r2SCAN run on Mg3TcH7 (P63/mmc) finished: bulk modulus divided by modulus of rigidity = 1.36, longitudinal sound velocity vL = 6.83 km/s, transverse wave speed cT = 4.16 km/s, average acoustic velocity = 4.59 km/s, Debye temperature TD = 645 K, κph,min = 1.9 W/mK
r2SCAN+U run on Mn2(PO4)Cl (Pna21) finished: bulk modulus divided by modulus of rigidity = 2.72, longitudinal sound velocity vL = 5.74 km/s, transverse wave speed cT = 2.85 km/s, average acoustic velocity = 3.20 km/s, Debye temperature TD = 394 K, κph,min = 1.1 W/mK
r2SCAN run on CoNiB (Fmmm) (remark: metallic, and in good metals electrons carry most of the heat) finished: bulk modulus divided by modulus of rigidity = 2.12, longitudinal sound velocity vL = 7.21 km/s, transverse wave speed cT = 3.88 km/s, average acoustic velocity = 4.33 km/s, Debye temperature TD = 629 K, κph,min = 2.0 W/mK
r2SCAN run on CaCuP (P-6m2) (remark: metallic, and in good metals electrons carry most of the heat) finished: bulk modulus divided by modulus of rigidity = 1.56, longitudinal sound velocity vL = 6.10 km/s, transverse wave speed cT = 3.59 km/s, average acoustic velocity = 3.98 km/s, Debye temperature TD = 448 K, κph,min = 1.1 W/mK